Computed values

formula  symmetry  case  method  remark  result
Ti2Pt2SnSi  Pm  Sn vacancy, site 1b at 0.37 0.5 0.62  r2SCAN with HSE06 band edges  further charges may be stable  0–0 transition energy for hole capture starting from charge state -1 0.76 eV; reorganisation energy λ for hole capture by a centre of charge -1 0.12 eV; average phonon energy for hole capture in charge state -1 22 meV; lower-bound estimate of the Huang–Rhys parameter S for hole trapping in charge state -1 5.4; classical nonradiative hole-trapping barrier (defect charge -1 before capture) 0.86 eV; vertical emission energy for radiative hole capture by the -1 state 0.64 eV
barium disilicate  C2/c  As on the Si site (As_Si), 8f site at (0.07, 0.11, 0.77)  r2SCAN with HSE06 band edges  further charges may be stable  0–0 transition energy for hole capture starting from charge state -1 3.36 eV; reorganisation energy λ for hole capture by a centre of charge -1 1.60 eV; average phonon energy for hole capture in charge state -1 52 meV; lower-bound estimate of the Huang–Rhys parameter S for hole trapping in charge state -1 30.7; classical nonradiative hole-trapping barrier (defect charge -1 before capture) 0.48 eV; vertical emission energy for radiative hole capture by the -1 state 1.76 eV
indium gallium zinc oxide  R3m  Au on the Zn site (Au_Zn)  r2SCAN with HSE06 band edges  -  0–0 transition energy for hole capture starting from charge state 0 2.04 eV; reorganisation energy λ for hole capture by a centre of charge 0 0.90 eV; average phonon energy for hole capture in charge state 0 51 meV; classical nonradiative hole-trapping barrier (defect charge 0 before capture) 0.36 eV; vertical emission energy for radiative hole capture by the 0 state 1.14 eV; PL band width W(300 K) for hole capture by the 0 state 0.58 eV
Mg4ZrN4 (magnesium zirconium nitride)  P-1  Li on the Mg site (Li_Mg), 2i position, fractional coordinates 0.24, 1.0, 0.08  r2SCAN with HSE06 band edges  further charges may be stable  zero-phonon energy for electron capture at a centre of charge 0 1.71 eV; relaxation energy for electron capture in charge state 0 0.59 eV; average phonon energy for electron capture in charge state 0 63 meV; Huang–Rhys factor S (lower bound, electron capture, q = 0) 9.4; classical barrier for nonradiative electron capture in the 0 charge state 0.53 eV; emission peak energy for radiative electron capture in charge state 0 1.12 eV